Simulation summary

MoAlB MAB phase by r2SCAN with spin-orbit coupling → r2SCAN+SOC band gap 0.00 eV
Y3Zn4Si4 [Immm], (011) surface by r²SCAN → E_vac − E_F 4.1 eV
scheelite-type RbReO4 by r²SCAN → ε_∞ (r2SCAN) 2.65
LaMg4Pd [Pmma] by isotropic Eliashberg theory in r2SCAN → T_c (isotropic Migdal–Eliashberg) 0.6 K
HgGaSbTe [R3m] by HSE06 → HSE06 lattice thermal conductivity in the a direction at room temperature from the phonon BTE 3.10 W/m-K, bb component of the lattice thermal conductivity tensor at room temperature (BTE with HSE06 force constants) 3.10 W/m-K, lattice part of the thermal conductivity parallel to c at room temperature (Boltzmann transport theory, HSE06 hybrid DFT) 1.95 W/m-K, Λ at κ_cum/κ_L = 0.5 (HSE06 phonon BTE, 300 K) 22.5 nm, isotopically pure mean κ_L at room temperature (HSE06, BTE) 2.74 W/m-K, fraction of the scattering of heat-carrying phonons arising from four-phonon (4ph) processes in an HSE06 Boltzmann transport calculation at room temperature 24.0 %
Li2SnSe3 [Cc] by r2SCAN+rVV10 → heat of formation -0.9 eV/atom
Ag2W2O7 [P-1] by r²SCAN → G-modulus 24 GPa, modulus of elasticity in tension 65 GPa
α-Ag3VO4, temperature: 900, carriers: electrons, doping: 19 by r²SCAN → best-to-worst-axis S²σ ratio at 900 K from AMSET, at the electron concentration that maximizes the best-axis S²σ 1.9, maximum figure of merit zT under electron doping at 900 K using an assumed lattice thermal conductivity 0.39, deformation potential Ξ of the conduction band 2.8 eV, ion-clamped dielectric constant passed to AMSET 5.7, static dielectric constant used in AMSET 10.4, effective polar optical phonon energy 28 meV